O-covered Os(0001) under a strain of +5%; RPA (VASP, free layers: 2, layers: 4); differential O adsorption energy from 1/2 to 1 ML -1.88 eV
oxygen on two atomic layers of palladium supported on the (111) face of platinum (strain +2.2%); RPA (GPAW); differential O adsorption energy from 1/2 to 1 ML 0 eV
oxygen on Cu_ML/Ir(111); HSE06 (our DFT code, free layers: 2, k points: 12, layers: 4, smearing ev: 0.08, spin orbit: False); differential O adsorption energy from 1/2 to 1 ML 1.00 eV
oxygen on a monolayer of Cr on V on Cr(110) at +3% strain; r2SCAN (our DFT code, four layers); differential O adsorption energy from 1/2 to 1 ML -3.16 eV
O-covered Os–Ir–Os(0001) surface; the mean of r2SCAN and BEEF-vdW; differential O adsorption energy from 1/2 to 1 ML -1.56 eV; energy of surface–subsurface layer interchange in the presence of chemisorbed O 0.044 eV atom⁻¹
O-covered Ru(0001) under a strain of +1%; r2SCAN (our DFT code, free layers: 2, k points: 12, layers: 4); differential O adsorption energy from 1/2 to 1 ML -1.90 eV
O* on the Cu monolayer of Cu/Rh/Ru(0001) with +3% applied strain; RPA (VASP); differential O adsorption energy from 1/2 to 1 ML 0.32 eV